With DFT-LDA, we obtain for a stack of α-In2Se3 (fourfold side up), α-In2Se3 (fourfold side down) and α-In2Se3 (fourfold side down) (bottom to top) in AcBbA CaAbC BcCaB stacking (bottom-up stacking notation, uppercase anions) (remark: not checked against measurements; rough, as the gap is nearly or fully closed) an average electrostatic potential at the atoms of layer 2 relative to those of layer 1 (layers numbered from the bottom) of 176.4 mV and an average electrostatic potential at the atoms of layer 3 relative to those of layer 2 (layers numbered from the bottom) of -872.9 mV.
Calculations on 6L WS2 (AbA BcB AbA BcB CaC BcB) (bottom-up stacking notation, uppercase anions) with rev-vdW-DF2 with spin-orbit coupling (remark: not checked against measurements) yield an average electrostatic potential at the atoms of layer 2 relative to those of layer 1 (layers numbered from the bottom) of -50.7 mV, an average electrostatic potential at the atoms of layer 3 relative to those of layer 2 (layers numbered from the bottom) of 59.2 mV, an average electrostatic potential at the atoms of layer 4 relative to those of layer 3 (layers numbered from the bottom) of -60.2 mV, an average electrostatic potential at the atoms of layer 5 relative to those of layer 4 (layers numbered from the bottom) of -59.7 mV and an average electrostatic potential at the atoms of layer 6 relative to those of layer 5 (layers numbered from the bottom) of 50.7 mV.